{"formula": "MgInSn4", "sg": "Pmmm", "xc": "r²SCAN", "flat-surface solar absorptance [%]": 16, "LSPR quality factor −ε′/ε″ (λ = 250 nm)": 4.26, "R at 250 nm [%]": 86, "visible light transmission (VLT) at 10 nm film thickness [%]": 11}
{"formula": "Cs2NaRhF6", "sg": "Fm-3m", "xc": "PBEsol", "crystal density [g/cc]": 5.11}
{"formula": "Ca3AsBr3", "sg": "Pm-3m", "xc": "r²SCAN", "minimum vertical gap Eg,dir of the model's initial r²SCAN bands [eV]": 1.92}
{"formula": "Hg2Nb2O7", "sg": "Ima2", "xc": "HSE06", "calculated minimum direct band gap [eV]": 2.74, "calculated electronic band gap Eg with SOC included [eV]": 2.00, "expt.": "Hg2Nb2O7 (Fd-3m): band gap = 1.8 eV (n-type electrode)"}
{"formula": "KTlSb2Te4", "sg": "R-3m", "xc": "HSE06", "calculated band gap [eV]": 0.75}
{"formula": "Hg3TiMoO2F8", "sg": "P-1", "xc": "r²SCAN", "formation energy from the elements [eV per atom]": -2.42}
{"formula": "KTiO2", "sg": "R-3m", "xc": "r2SCAN+rVV10", "crystal density [g/cc]": 3.98, "signed distance to the hull of all other phases (positive above) [meV atom⁻¹]": 89, "E_coh per atom [eV per atom]": 5.54, "N(EF) [per eV per atom]": 0.22}
{"formula": "LiCa3Ag2P3", "sg": "Amm2", "xc": "an optimally tuned hybrid with spin-orbit coupling", "calculated band gap [eV]": 1.21}